Calculations on ordered Ba$_{0.5}$Sr$_{0.5}$ZrO$_{3}$ (space group Imm2, no. 44) with DFT-PBE (remark: doubtful: it includes the strain energy of another functional's geometry) yield an energy of mixing ΔE$_{mix}$ (reference states: SrZrO$_{3}$ and BaZrO$_{3}$, both in space group Imma) of 8.978 meV atom⁻¹.